First-principles data

formula & system & method & remark & result \\
\hline
H-covered 4H-SiC(11-20) & neutral Ga atom on Si's site, 1.07 nm² cell & rev-vdW-DF2//r2SCAN+rVV10 & r2SCAN+rVV10 missed its lab check & segregation energy, L5 → L1, negative if favored 0.14 eV; segregation energy from the fifth atomic layer to the second atomic layer (negative if favourable) 0.06 eV; third-layer segregation energy relative to the fifth layer, negative if favourable -0.01 eV; segregation energy from the fifth atomic layer to the fourth atomic layer (negative if favourable) 0.00 eV; segregation energy from the fifth atomic layer to the top atomic layer, with that site's H gone to the gas as ½ H2 (negative if favourable) -0.87 eV \\
clean (11$\bar{2}$0)-oriented AlN surface & neutral Be atom on Al's site, periodic cell with a 1.07 nm² cross section & r2SCAN+rVV10 & this method missed its lab check; includes a rearrangement of the surface & segregation energy, L5 → L1, negative if favored -1.38 eV; segregation energy from the fifth atomic layer to the second atomic layer (negative if favourable) -0.35 eV; third-layer segregation energy relative to the fifth layer, negative if favourable 0.06 eV; segregation energy from the fifth atomic layer to the fourth atomic layer (negative if favourable) -0.11 eV \\